Within DD-PBE0, substitutional F at the O site in a-InGaZnO with In:Ga:Zn = 2:1:2 (site-averaged) (remark: a learned potential made the glass; not checked against measurements; some sites trap no further electrons; some of its traps are shallow in r2SCAN, and may ionise in a larger cell) is found to have a transition level below conduction band (+1/-1) of -0.65 eV.

substitutional N on the O site in amorphous In-Ga-O (In:Ga = 1:5) (site-averaged) was studied in HISS (remark: a learned potential made the glass; not checked against measurements, and a related check on crystals missed), where its transition level below conduction band (+1/-1) equals 1.65 eV and its transition level above valence band (+1/-1) equals 2.51 eV.